Ca3Sc8ThO16 (P21), (001) surface
functional: r2SCAN
surface energy: 1.11 J/m2

O5PTc (P4/n)
functional: r2SCAN
bulk modulus: 38 GPa

Al2BeO4 (R-3)
functional: a fit to the RPA's screening (on r2SCAN's bands)
inverse range of the screening: 1.40 Å⁻¹

BaO (P63/mmc)
functional: PBEsol
energy of formation: -2.59 eV/atom
experiment: BaO (NaCl type, Fm-3m): formation enthalpy -553.5 kJ/mol (298 K)